DFT results

| Formula | Symmetry | Case | Theory | Remark | Result |
|---|---|---|---|---|---|
| paramontroseite VO<sub>2</sub> | Pnma | manganese atom occupying a vanadium lattice site, 25% Mn substitution | HSE | - | total spin magnetic moment of the cell 6 μB; largest atomic spin magnetic moment 2.821 μB |
| MnGa2Se4 | I-4 | Cr substituting for Mn, 1 in 5 | vdW-DF-cx | - | total spin magnetic moment of the cell 24 μB; largest atomic spin magnetic moment 4.410 μB |
| Ba4PtO6 | R-3c | In substituting for Pt, 1 in 4 | HSE | doubtful | total spin magnetic moment of the cell 1 μB |
| α-quartz GeO2 | P3121 | Cd substituting for Ge, 1 in 9 | GGA-PBEsol | - | total spin magnetic moment of the cell 2 μB; largest atomic spin magnetic moment 0.463 μB |
| Sr<sub>3</sub>SiO<sub>5</sub> | P4/ncc | hydrogen atom occupying an oxygen lattice site (5-fold site), 1 of 20 replaced | DFT-LDA | doubtful: the moment doesn't fit the electron count, so bands are partly filled on this k-mesh | total spin magnetic moment of the cell 0.773 μB; largest atomic spin magnetic moment 0.048 μB |
| CsCaMnCl<sub>6</sub> | C2 | neutral native chlorine interstitial, 27-atom supercell | GGA-PBEsol | - | total spin magnetic moment of the cell 11 μB; largest atomic spin magnetic moment 3.537 μB |
| WO<sub>3</sub> | Pbcm | vanadium atom occupying a tungsten lattice site, 1 of 8 replaced | r²SCAN | doubtful: the moment doesn't fit the electron count, so bands are partly filled on this k-mesh | total spin magnetic moment of the cell 0.784 μB; largest atomic spin magnetic moment 0.086 μB |
| Mg<sub>2</sub>Ti<sub>3</sub>AlS<sub>8</sub> | R-3m | neutral antisite magnesium on the titanium sublattice, 28-atom supercell | HISS | - | total spin magnetic moment of the cell 4 μB; largest atomic spin magnetic moment 0.875 μB |